Crystal  Space group  System  Theory  Remark  Result
Ca2Pd2Ag (100)  No. 71  slab thickness = 4.5 Å  DFT (PBEsol)  doubtful  density of states N(E) averaged over approximately EF ± 0.2 eV 0.455 states/eV per atom
SrAlGaS4  No. 23  -  DFT (r2SCAN)  -  V/N 23.7 A^3/atom